Computed values

At the PBEsol on HSE06 geometries level, the aluminum-tantalum pair (Al(Hf)–Ta(Hf)) in polar orthorhombic hafnium dioxide [No. 29] (charge -1, spin 1/2, about C1 symmetry, nucleus: O with 1 Al at 2.04 Å, 2 Hf at 2.15 to 2.28 Å and 1 Ta at 2.26 Å, 2.26 Å from the atom with the most spin) (remark: the electron may be partly the host's own) shows a ¹⁷O A_iso of 0.64 MHz, an anisotropic part b of the ¹⁷O hyperfine interaction (A∥ = a_iso + 2b) of -3.89 MHz, a nuclear quadrupole coupling constant of ¹⁷O of -1.22 MHz and a Voronoi atomic spin population ρ of 0.039 electrons. According to r²SCAN+rVV10, the band of the Si-O stretch of O bonded to Hf and Si (mixed with the Hf-O stretch of O bonded to Hf and Si; one mode per cell) at the reacting site before the step Hf-O-H* + SiMe3(NMe2) → Hf-O-SiMe3* + HNMe2 (earlier: HfCl4 binds at O-H and loses Cl as HCl, then H2O replaces the grafted group's Cl with OH, releasing HCl (three times)) on α-cristobalite SiO2(101) surface with 4.9 single silanol groups per nm² (lateral cell size 1.6 nm²) (remark: such values missed their lab check in r2SCAN+rVV10) has a harmonic normal-mode frequency of 1050 1/cm and a ν̃_harm with H replaced by ²H of 1046 1/cm.